compound  system  functional  remark  maximum possible log10 k∞ at 200 °C, k∞ in s⁻¹  maximum possible log10 k∞ at 300 °C, k∞ in s⁻¹  maximum possible log10 k∞ at 400 °C, k∞ in s⁻¹
gas-phase reaction Ca(C5Me5)2 → Ca(C5Me5) + C5Me5  -  a collision-limit estimate on r2SCAN-D4//PBE0-D3(BJ)  not checked against measurements  -17.1  -10.8  -6.3
the gas-phase reaction Cu(iPr-fmd) → Cu + iPr-fmd  iPr-fmd: N,N'-diisopropylformamidinato  a collision-limit estimate on CCSD(T)//PBE0-D3(BJ)  not checked against measurements; the program warned about an electronic state  -14.9  -9.2  -5.3
gas-phase reaction HfF(OMe)3 → HfF(OMe)2 + OMe  -  a collision-limit estimate on ωB97M(2)//PBE0-D3(BJ)  not checked against measurements  -34.8  -25.2  -18.5